Computed values

1. CsSr(N3)3 in #15: r2SCAN meta-GGA electron DOS effective mass 2.0 m_e, effective conduction band density of states (300 K) 6.9e+19 cm⁻³, energy difference between the first and second conduction bands 0.28 eV, effective mass of holes 5.4 m_e, hole DOS mass mdh 5.0 m_e, NV (300 K) 2.8e+20 cm⁻³